Calculated properties

DFT (r2SCAN) gives an O atom (bonded to 4 In at 2.10 to 2.25 Å) in amorphous indium-zinc oxide (5:1 In:Zn) (melt-quench model no. 7, without defects) (remark: such values missed their lab check; a learned potential made the glass) a ¹⁷O QCC (C_Q) of 0.81 MHz and an EFG tensor asymmetry of 0.33.

hybrid DFT (HSE06) gives an N dangling bond back-bonded to two Si with F added, near the interface of Si3N4 with the polar faces of Al0.25Ga0.75N (3.3 Å deep in a-Si3N4 beyond interface no. 1 (metal-polar Al0.25Ga0.75N(0001))) (remark: one site in one model; shallow levels aren't counted; a lower structure may be missing; the passivant doesn't stay bonded at the defect; the defect moves or rebonds away from this site; a nearby site is lower; a lower state of another sort isn't counted) an equilibrium trap charge state with the Fermi level at E_v of Al0.25Ga0.75N of 0.00 e and a q (E_F at Al0.25Ga0.75N CBM) of -2 e.

DFT (r2SCAN) predicts that Si3Ge:Be (P-4m2, [Be] = 7.5×10²⁰ cm⁻³, 6.25% of Ge sites) (non-SOC calculation, ordered alloy host at its undoped r2SCAN lattice constants, periodic neutral impurity array) (remark: not checked against measurements) has a doped-to-undoped band velocity ratio at the Fermi surface, corrected for supercell band folding of 0.98, a retained spectral weight (unfolded band, Fermi surface) of 85 %, a proportion of the band's wavefunction weight on Be sites at E = E_F of 5.3 % and a replaced-atom character of the undoped band at the Fermi surface of 2.1 %.

hybrid DFT (HSE06) gives Ca on the Ga site complexed with Be on the Ga site in wurtzite gallium(III) nitride (P6_3mc) (spin magnetic moments of 0 and 1 μB in charge states 0 and -1, respectively) (remark: the carrier changes its orbital on the way; one vibration describes it poorly; such barriers missed their lab check, and real ones can be far lower) a classical hole trapping barrier from configuration-coordinate potential energy curves, defect charge -1 before capture of 0.39 eV.

r2SCAN+rVV10 gives a near-interface oxygen vacancy in the a-Al2O3/SnO(001) stack (distance to interface 2 = 4.9 Å, in a-Al2O3, Al coordination number 3) (remark: one site in one model; shallow levels aren't counted; a lower structure may be missing) a charge state stable throughout the band gap of SnO of 2 e.

LAK on r2SCAN geometries gives an O atom (bonded to 1 In, 1 Ga and 2 Zn; 2.86 Å from the defect) at interstitial H (charge -1; as H on metal; nearest metals In at 1.8 Å, Ga at 1.9 Å, Zn at 2.5 Å, Zn at 3.2 Å and In at 3.3 Å) in amorphous oxide with a metal composition of In:Ga:Zn = 2:1:3 (remark: such values missed their lab check; a learned potential made the glass; usually not the lowest form at this charge; includes a lasting rearrangement of the glass) a ¹⁷O QCC (C_Q) of -2.32 MHz.

RPBE predicts that a lone Pt ad-atom on Ta(100) (remark: the same calculation in r2SCAN+rVV10 missed its lab check on barriers) has a surface migration energy by the hopping mechanism, easiest direction of 1.171 eV and an E_a for exchange with a surface atom of 1.987 eV.

r2SCAN+rVV10 predicts that an F atom (bonded to Ge of the surface; one of 2 alike) of reacted F2 (split into 2 × F (on Ge)) on Ge(100)-(2×1) slab with one OH at the same end of every dimer in a row and one H at the opposite end (coverage = 0.78/nm2) (remark: other products may be lower) has a F–Ge(surf) bond length of 1.75 angstrom and a vertical distance above the highest heavy atom of the adsorbate-free surface of 0.2 angstrom.

DFT (r2SCAN) predicts that an O atom (bonded to 1 In, 1 Ga and 1 Zn; 2.75 Å from the defect) at an O vacancy holding one H (charge -1; as H on metal; the missing O was bonded to 2 In, 1 Ga and 1 Zn; nearest metals Zn at 2.0 Å, In at 2.2 Å, In at 2.3 Å, Ga at 2.5 Å and Ga at 3.3 Å) in amorphous oxide with a metal composition of In:Ga:Zn = 4:1:1 (remark: such values missed their lab check; a learned potential made the glass; it may ionize in a larger cell; metals trap two of the electrons, and in HSE06 such forms are almost never as stable as charge +1) has a ¹⁷O QCC (C_Q) of 5.87 MHz and an EFG tensor asymmetry of 0.37.

hybrid DFT (HSE06) predicts that a regular As-As bond with added H near the interface of Al2O3 on As-terminated GaAs(001) (1.0 Å deep in GaAs, interface 1, top As-terminated GaAs(001)/Al2O3 interface) (remark: one site in one model; shallow levels aren't counted; includes a wider rearrangement of the stack) has an equilibrium trap charge state with the Fermi level at E_v of GaAs of 1 e and a q (E_F at GaAs CBM) of -1 e.

optB86b-vdW on r2SCAN geometries predicts that vacancy-assisted Mn migration in tungsten semicarbide (P-31m) (substitutional on the W site, paired with a W vacancy, chemical potentials limited by the elemental phases or spontaneous vacancy formation, competing compounds neglected) (remark: the same calculation in r2SCAN missed its lab check; a lower path may be missing; diffusion in real samples may be far faster) has a diffusion activation energy at the equilibrium vacancy concentration under W-rich conditions of 4.13 eV and a diffusion activation energy at the equilibrium vacancy concentration under C-rich conditions of 4.05 eV.

hybrid DFT (HSE06) predicts that N on O's site next to Sr on Hf's site in monoclinic HfO2 (P21/c) (charge +2, spin 1/2, on the O site with 3 Hf at a mean 2.08 Å, about C1 symmetry, nucleus: O with 4 Hf at 2.09 to 2.28 Å, 2.43 Å from the atom with the most spin) has a principal component of A(¹⁷O) with the smallest absolute value of -8.21 MHz, a ¹⁷O A-tensor eigenvalue of intermediate magnitude of -8.23 MHz, a ¹⁷O principal hyperfine coupling constant (largest in magnitude) of -18.2 MHz and a core correction A_1c to the ¹⁷O Fermi-contact hyperfine coupling of 2.31 MHz.

r2SCAN+rVV10 with PBEsol's Born charges and ε∞ gives CaO:Sr (rock salt, 1 Sr_Ca in 16 f.u.) (stress-free, space group Im-3m, pseudocubic axes a ≤ b ≤ c, single domain at 0 K and fixed strain) (remark: not checked against measurements) a relative permittivity ε_r in the c direction from the D–E chord between ±1 MV/cm of 14.7, an induced polarization ΔP_c (E ∥ c, 1 MV/cm) of 1.22 μC/cm² and an energy-storage density W at E = 1 MV/cm (E ∥ c) of 0.61 J/cm³.

DFT (r2SCAN) gives a Ga atom (bonded to 4 O; 3.36 Å from the defect) at an O vacancy (charge +2; the missing O was bonded to 3 Ga; nearest metals Ga at 2.7 Å, Ga at 2.7 Å, Ga at 3.3 Å, Zn at 3.3 Å and Ga at 3.3 Å) in amorphous gallium-zinc oxide (2:1 Ga:Zn) (remark: not checked against measurements; a learned potential made the glass; without the cell's charged background, about 0.2 eV higher per unit of positive charge; with the core hole its sign may differ) an initial-state Ga 1s binding energy relative to the average for gallium in the defect-free film of 0.03 eV and a defect-induced initial-state shift in the Ga 1s binding energy of the same atom of -0.08 eV.

r2SCAN+rVV10 predicts that Pd at the CSL interface of Cu(111) with two graphene layers (1 solute per 0.66 nm², 12:13 surface-cell coincidence, twist 16.1°, graphene strain -1.5% and -1.5%) (remark: not checked against measurements; an idealized interface, with no sites tried inside the graphene) has a surface segregation energy E_seg^surf relative to substitution in bulk Cu, solute on the Cu fracture surface (negative if bound) of -0.17 eV.

r2SCAN+rVV10 predicts that SiF4 adsorbed on the clean Pd(111) surface (molecularly adsorbed at 0.95 per nm²) has a shortest adsorbate-surface F(ads)···Pd(surf) contact (non-bonded) of 2.94 angstrom and a largest change in Si–F bond distance upon adsorption of 0.004 angstrom.

DFT (r2SCAN) predicts that vacancy-assisted K migration in Nb4N3 (I4/mmm) (Nb-site substitutional–vacancy pair, vacancy also on the Nb site) has a Q_B(K, TS) from Bader charge analysis of 0.60 e, a K magnetic moment at the saddle point of 0 μB, a V_rel (saddle point) of 5.4 Å^3, a shortest K-N interatomic distance at the saddle point of 2.36 angstrom and a shortest K-Nb interatomic distance at the saddle point of 2.95 angstrom.

DFT (r2SCAN) predicts that antipolar orthorhombic (Pbca) HfO2 co-doped with 6.25 cat.% Si and 6.25 cat.% Ti (fully relaxed Hf28Si2Ti2O64 supercell, one special quasi-random structure) (remark: not checked against measurements; the polar phase is strongly distorted) has a relative energy with respect to the ferroelectric Pca2_1 phase of 36.7 meV per formula unit.

CCSD(T) with measured sublimation enthalpies predicts that the reaction 1/3 [CuI]3(g) + 1/8 Si2H6(g) → Cu(s) + 1/4 SiI4(g) + 3/8 H2(g) has a reaction enthalpy at 298 K of -0.17 eV.

LAK on r2SCAN geometries predicts that cubic BN (F-43m) doped with Ge on 1.56% of the N sites (1.3×10²¹ cm⁻³) (neutral dopant in a 3m configuration, repeated periodically, cell clamped at the dopant-free r2SCAN lattice, SO coupling ignored) (remark: not checked against measurements; another form is close in energy, and other methods may prefer it) has a doping-induced shift of the lowest level of the split valence band edge (majority spin) of -0.188 eV, a spectral weight w of the lowest-lying sublevel of the majority-spin valence-band edge of 84 %, a ΔE on doping, 2nd-lowest split VBM level (majority spin) of 1.812 eV and a majority-spin spectral weight carried by the second-lowest level arising from the splitting of the valence band maximum (VBM) of 8 %.

PBEsol ΔSCF on r2SCAN+rVV10 geometries predicts that a surface Pt atom (bonded to 9 Pt, and to O of the adsorbate; level with the adsorbate-free surface's top heavy atom; one of 2 alike) beside the adsorbed product of the step OMe* → H2C=O* + H* (earlier: OMe is adsorbed alone) on bare Pt(111) (coverage 0.94 per nm²) (remark: the program warned about the relaxation's electronic state; the product may have lower forms) has a Pt 4f7/2 core-level binding energy relative to E_F (calibrated against one experimental peak) of 71.04 eV and a Pt 4f7/2 core-level shift with respect to the substrate line of -0.02 eV.

r2SCAN+rVV10//rev-vdW-DF2 predicts that decomposition of adsorbed Zn(C2H5)2Cl to adsorbed Zn(C2H5)Cl and adsorbed C2H5 on the W(110) surface (remark: the same calculation in rev-vdW-DF2 missed its lab check; a bond is so stretched that an adsorbate may be little more than its pieces; the path may not begin at the reactant's pose; a reactant or product has no intact minimum; further bonds break past the saddle) has a transition-state energy relative to the adsorbed reactant of 0.01 eV.

RPBE//rev-vdW-DF2 gives CH3CH2I on Rh(111) at an initial Cp coverage of 1.9 nm⁻² (1.57 nm² of surface per periodic cell) (remark: the same calculation in rev-vdW-DF2 missed its lab check on clean surfaces; the clean surface's cell may differ in width) an adsorption energy relative to that on the clean surface (positive = destabilized) of 0.45 eV.

HSE06-D3(BJ)//r2SCAN+rVV10 gives the etch step (*O)3SiF + HCl(g) → (*O)2SiClF + *OH (HCl breaking the Si-O back bond) on α-cristobalite SiO2(101) with 4.9 NH2 per nm² (1.63 nm² cell) (remark: the surface is metastable, as it has a lower form) a calculated band gap of the thin slab before the reaction step, including surface states of 5.93 eV, a slab HOMO energy vs. vacuum before the reaction step of -6.62 eV, a pre-reaction lowest unoccupied energy level of the slab with respect to vacuum of -0.69 eV, a calculated thin-slab energy gap at the reaction saddle point, taking surface states into account of 6.17 eV and a calculated electronic gap of the thin slab model with surface-bound products, counting surface states of 6.01 eV.